C2H2N2O in Pnma by rVV10 → cell volume per atom 11 Å^3/atom